DFT results

## tetragonal In1 N3 Sc2 (space group I4/mmm), neutral In vacancy, 30-atom cell
DFT-r2SCAN results
remark: doubtful: the moment doesn't fit the electron count, so bands are partly filled on this k-mesh
total spin moment per cell: 2.731 Bohr magnetons
largest local spin magnetic moment μ$_{spin}$: 0.284 Bohr magnetons

## HfSi3O8 (space group C2/m), N substituting for O (site 1 of 3), 12.5% N
DFT-PBEsol results
total spin moment per cell: 1 Bohr magnetons
largest local spin magnetic moment μ$_{spin}$: 0.617 Bohr magnetons

## HfSiC2 (space group P3m1), N substituting for C (next to 4 Si), 25% N
DFT-PBE results
remark: doubtful: the cell isn't fully relaxed
total spin moment per cell: 0.438 Bohr magnetons
largest local spin magnetic moment μ$_{spin}$: 0.057 Bohr magnetons

## hexagonal B1 P1 (space group P6$_3$/mmc), Si on the P site, 1 in 18
DFT (LDA) results
remark: doubtful
total spin moment per cell: 0.486 Bohr magnetons
largest local spin magnetic moment μ$_{spin}$: 0.154 Bohr magnetons

## trigonal Mo2 Se3 Te1 (space group P3m1), neutral F in an interstitial position, 24-atom cell
vdW-DF-C09 results
remark: doubtful: the moment doesn't fit the electron count, so bands are partly filled on this k-mesh
total spin moment per cell: 0.875 Bohr magnetons
largest local spin magnetic moment μ$_{spin}$: 0.226 Bohr magnetons

## trigonal Al5 Ga1 N6 (space group P31m), C on the N site (site 2 of 3), 5.56% C
DFT-PBE results
total spin moment per cell: 0.999 Bohr magnetons
largest local spin magnetic moment μ$_{spin}$: 0.275 Bohr magnetons

## tetragonal Hf3 O8 Zr1 (space group I$\bar{4}$2m), neutral Hf vacancy (site 2 of 2), 24-atom cell
vdW-DF-cx results
total spin moment per cell: 4 Bohr magnetons
largest local spin magnetic moment μ$_{spin}$: 0.612 Bohr magnetons

## hexagonal S2 Sc1 Tl1 (space group P6$_3$/mmc), neutral S vacancy, under +1% of biaxial strain in the (0001) plane, 32-atom cell
DFT-PBE results
remark: doubtful
total spin moment per cell: 0.257 Bohr magnetons
largest local spin magnetic moment μ$_{spin}$: 0.028 Bohr magnetons

## monoclinic Cd2 Mn3 Te5 (space group Cm), Cr on the Mn site (site 3 of 3), 1 in 9
r2SCAN+rVV10 results
remark: not the ground state
total spin moment per cell: 44 Bohr magnetons
largest local spin magnetic moment μ$_{spin}$: 4.440 Bohr magnetons

## LiNbO3-type LiTaO$_3$, W on the Ta site, 1 in 8
RPBE results
remark: doubtful
total spin moment per cell: 0.333 Bohr magnetons
largest local spin magnetic moment μ$_{spin}$: 0.112 Bohr magnetons

## triclinic Ge1 N4 Si2 (space group P1), In on the Ge site (site 2 of 4), 1 in 4
AM05 results
remark: doubtful: the moment doesn't fit the electron count, so bands are partly filled on this k-mesh
total spin moment per cell: 0.596 Bohr magnetons
largest local spin magnetic moment μ$_{spin}$: 0.160 Bohr magnetons

## monoclinic Al4 As5 B1 (space group Cm), Ti on the Al site (site 3 of 4), 1 in 12
DFT-PBE results
remark: doubtful: the moment doesn't fit the electron count, so bands are partly filled on this k-mesh
total spin moment per cell: 0.874 Bohr magnetons
largest local spin magnetic moment μ$_{spin}$: 0.694 Bohr magnetons

## monoclinic Ge5 N8 Si1 (space group Pm), neutral N vacancy (site 3 of 8), 28-atom cell
DFT-r2SCAN results
remark: doubtful
total spin moment per cell: 0.500 Bohr magnetons
largest local spin magnetic moment μ$_{spin}$: 0.089 Bohr magnetons

## orthorhombic C1 Ge1 Si1 Sn1 (space group Pmn2$_1$), neutral Sn vacancy, 32-atom cell
mBJ results
remark: doubtful: the moment doesn't fit the electron count, so bands are partly filled on this k-mesh
total spin moment per cell: 0.518 Bohr magnetons
largest local spin magnetic moment μ$_{spin}$: 0.202 Bohr magnetons

## hexagonal Mo1 S2 Se2 W1 (space group P$\bar{6}$m2), Sb on the W site, 11.1% Sb
PBE+D3(BJ) results
remark: doubtful: the moment doesn't fit the electron count, so bands are partly filled on this k-mesh
total spin moment per cell: 0.611 Bohr magnetons
largest local spin magnetic moment μ$_{spin}$: 0.040 Bohr magnetons

## rhombohedral S7 Se1 Sn4 (space group R3m), Ga on the Sn site (next to 6 S), 1 in 8
DFT-PBE results
remark: doubtful
total spin moment per cell: 0.396 Bohr magnetons
largest local spin magnetic moment μ$_{spin}$: 0.040 Bohr magnetons

## sodalite-type Ca$_4$Al$_6$O$_{12}$S (space group I$\bar{4}$3m), neutral Al vacancy, 46-atom cell
PBEsol+D3 results
total spin moment per cell: 3 Bohr magnetons
largest local spin magnetic moment μ$_{spin}$: 0.560 Bohr magnetons

## GaAl3N4 (space group P3m1), C substituting for N (site 1 of 4), 1 in 16
DFT (LDA) results
remark: doubtful
total spin moment per cell: 0.375 Bohr magnetons
largest local spin magnetic moment μ$_{spin}$: 0.141 Bohr magnetons

## Ga1 S1, Sb on the S site in a sheet, 1 in 18
DFT-PBE results
remark: doubtful
total spin moment per cell: 1 Bohr magnetons

## Ga1 Te1, Bi on the Te site in a sheet, 1 in 18
rSCAN results
remark: doubtful
total spin moment per cell: 1 Bohr magnetons

## tetragonal Mg1 Te1 (space group I4/mmm), Sb on the Mg site, under +1.5% of biaxial strain in the (001) plane, 12.5% Sb
DFT-r2SCAN results
remark: doubtful: the moment doesn't fit the electron count, so bands are partly filled on this k-mesh
total spin moment per cell: 0.587 Bohr magnetons
largest local spin magnetic moment μ$_{spin}$: 0.099 Bohr magnetons

## orthorhombic Na2 Te1 (space group Pnma), P on the Te site, 1 in 8
r2SCAN+rVV10 results
total spin moment per cell: 1 Bohr magnetons
largest local spin magnetic moment μ$_{spin}$: 0.305 Bohr magnetons

## hexagonal Mg1 Se2 Zn1 (space group P6$_3$mc), Na on the Mg site, under +1.2% of biaxial strain in the (0001) plane (on the ordered crystal's own axes), 1 in 8
DFT-PBE results
remark: doubtful: the moment doesn't fit the electron count, so bands are partly filled on this k-mesh
total spin moment per cell: 0.880 Bohr magnetons
largest local spin magnetic moment μ$_{spin}$: 0.143 Bohr magnetons

## trigonal La1 O3 Y1 (space group P3m1), Ca on the Y site, 25% Ca
DFT-PBEsol results
remark: doubtful
total spin moment per cell: 0.001 Bohr magnetons
largest local spin magnetic moment μ$_{spin}$: 0.000 Bohr magnetons

## Cu3Au-type MnNi$_3$, neutral C in an interstitial position, 32-atom cell
DFT-PBE results
total spin moment per cell: 37.85 Bohr magnetons
largest local spin magnetic moment μ$_{spin}$: 3.334 Bohr magnetons

## trigonal S1 Se3 W2 (space group P3m1), As on the Se site (site 3 of 3), 8.33% As
DFT-HSE06 results
remark: doubtful
total spin moment per cell: 0.500 Bohr magnetons
largest local spin magnetic moment μ$_{spin}$: 0.087 Bohr magnetons

## fcc Sr, substitutional La atom, 6.25% La
DFT-PBE results
remark: doubtful
total spin moment per cell: 1 Bohr magnetons

## cubic Hf1 Mg4 N4 (space group P$\bar{4}$3m), neutral interstitial N, 36-atom cell
DFT-PBE results
total spin moment per cell: 1 Bohr magnetons
largest local spin magnetic moment μ$_{spin}$: 0.532 Bohr magnetons

## trigonal Ga4 S1 Se3 (space group P3m1), Ge on the Ga site (site 3 of 4), under -2.4% of biaxial strain in the (0001) plane, 1 in 16
DFT-r2SCAN results
remark: doubtful: the moment doesn't fit the electron count, so bands are partly filled on this k-mesh
total spin moment per cell: 0.562 Bohr magnetons
largest local spin magnetic moment μ$_{spin}$: 0.094 Bohr magnetons

## rhombohedral Ga1 In1 Se2 (space group R3m), Co on the Ga site, 1 in 7
DFT (LDA) results
total spin moment per cell: 2.011 Bohr magnetons
largest local spin magnetic moment μ$_{spin}$: 1.571 Bohr magnetons

## MnTiO$_3$-II, Ni on the Mn site, 1 in 8
LDA+U results
total spin moment per cell: 3 Bohr magnetons
largest local spin magnetic moment μ$_{spin}$: 4.467 Bohr magnetons

## rhombohedral GeTe, neutral Te antisite on the Ge site, under +1.6% of biaxial strain in the (0001) plane, 32-atom cell
DFT-PBE results
total spin moment per cell: 0.047 Bohr magnetons
largest local spin magnetic moment μ$_{spin}$: 0.008 Bohr magnetons